First-principles data

| crystal | case | functional | remark | initial-state Zn 1s core-level shift (CLS) from the mean Zn binding energy in the defect-free film [eV] | Zn 1s binding energy shift without final-state effects, relative to the same atom in the absence of the defect [eV] |
|---|---|---|---|---|---|
| amorphous In-Zn oxide (In:Zn = 1:3) | Zn atom (bonded to 4 O; 3.94 Å from the defect) at an O vacancy with one H 4.1 Å away (charge -1; as H on metal; the missing O was bonded to 1 In and 3 Zn; the metals nearest to the vacant site are In at 1.4 Å, Zn at 1.8 Å, Zn at 2.1 Å, Zn at 2.7 Å and Zn at 3.3 Å) | r²SCAN | not checked against measurements; a learned potential made the glass; it may ionize in a larger cell; metals trap two of the electrons, and in HSE06 such forms are almost never as stable as charge +1; without the cell's charged background, about 0.2 eV higher per unit of positive charge; with the core hole its sign may differ | -0.25 | 0.12 |